Computed values

compound; symmetry; system; theory; remark; result
Ti3Ir3SiGe2; P-62m; -; PET-MAD-S 1.6 (machine-learned potential); -; bulk modulus 178 GPa
Pt3Al; No. 221; (311)-oriented surface, 7.0 Å film; HISS; -; density of states within about 0.2 eV of the Fermi level 0.407 states/eV per atom
HfNbCSn; P-3m1; -; TPSS; -; density of states within about 0.4 eV of the Fermi level 0.386 states/eV per atom
Mg14AgIn; No. 123; neutral missing Mg atom (site 5 of 5), 32-atom cell; PBEsol; -; density of states within about 0.4 eV of the Fermi level 0.435 states/eV per atom
SrSbO2Cl; No. 11; (010)-oriented surface, 6.2 Å film; r²SCAN+rVV10; -; surface energy 0.6 J/m2
Ca8As5Se; I-4; neutral C interstitial, 28-atom cell, from the pure elements; r²SCAN; -; formation energy 2.4 eV
Cd4S3Te; No. 8; (010)-oriented surface, 8.5 Å film; HSE06; -; electron affinity 3.8 eV
Hf5AlSn2; C2/c; neutral Hf vacancy (6-fold site), 32-atom cell, from the pure elements; r²SCAN+SOC; doubtful: it includes the strain energy of another functional's geometry; formation energy 2.1 eV
FeGe11N12O6; No. 1; -; r²SCAN+rVV10; -; largest spin moment on one atom 3.338 μB
LaCuO3; P21/c; (100) surface, 12.8 Å film; vdW-DF3-opt2; -; electron affinity 3.4 eV
Ge7S2Te5; Cm; neutral S-on-Te antisite (site 1 of 5), 56-atom cell, from the pure elements; LDA; doubtful: it includes the strain energy of another functional's geometry; formation energy -0.1 eV
Nb2W5C2N5; No. 187; P at the N position (site 3 of 3), 6.67% P; PBEsol; -; density of states within about 0.4 eV of the Fermi level 0.327 states/eV per atom
Ba2VS4; No. 139; (100)-oriented surface, 11.5 Å film; r²SCAN; -; surface energy 0.5 J/m2
MgB2C2; No. 58; (001)-oriented surface, 9.7 Å film; mBEEF; -; electron affinity 3.6 eV
Zr2TiVN4; No. 160; -; LDA; -; density of states within about 0.4 eV of the Fermi level 0.523 states/eV per atom
BaHfSe3; No. 63; (001)-oriented surface, 10.4 Å film; HSE06; -; electron affinity 3.2 eV
Sr5Ca2; C2/c; -; PET-OMAD-S (machine-learned potential); without LO-TO splitting; highest zone-center phonon frequency 120 cm-1
InAl4P3Sb2; No. 160; (11-20)-oriented surface, 8.2 Å film; sX-LDA; -; ionization energy 5.5 eV
Hf2GaC; No. 166; (11-20)-oriented surface, 9.8 Å film; r²SCAN; -; density of states within about 0.2 eV of the Fermi level 0.530 states/eV per atom
Pd2Co2Ni2Ge3; No. 38; -; r²SCAN; doubtful; "lattice constant b 10.58 Å; lattice constant c 6.227 Å"
In2CrAlO6; No. 146; -; PBEsol; -; "elastic constant C13 116.5 GPa; elastic constant C33 229.2 GPa; elastic constant C44 95.17 GPa; largest spin moment on one atom 2.495 μB; Poisson's ratio (Hill average) 0.287"
Co4Ga3Al; P4/mmm; (110) surface, 8.0 Å film; HSE06; doubtful: it includes the strain energy of another functional's geometry; surface energy 1.9 J/m2
ScZrRuCo; F-43m; -; PBEsol; without LO-TO splitting; highest zone-center phonon frequency 258 cm-1
Ta3Mo3Si8; Amm2; -; r²SCAN; -; mean distance from Ta to its 10 nearest neighbours 2.694 Å